| formula | system | functional | remark | vertical transition level relative to the Si valence band maximum, q = +2 → +1 [eV] | E$_{relax}$ after vertical transition (+2 → +1) [eV] | vertical transition level relative to the Si valence band maximum, q = +1 → +2 [eV] | E$_{relax}$ after vertical transition (+1 → +2) [eV] | total mass-weighted displacement, +2/+1 [amu^½ Å] |
|---|---|---|---|---|---|---|---|---|
| near-interface Si vacancy in Si$_{2}$N$_{2}$O/Si(001) | 9.0 Å on the Si side of interface 2, site bonded to 4 Si atoms | hybrid DFT (HSE06) | one site in one model; one charge is only metastable; a nearby site is lower; a lower state of another sort isn't counted; this method missed its lab check | 0.07 | 0.11 | -0.18 | 0.13 | 1.9 |